With DFT-PBEsol, we obtain for LuMn₂Al₅ [I4/mmm] a cell volume per atom of 15.3 A^3/atom.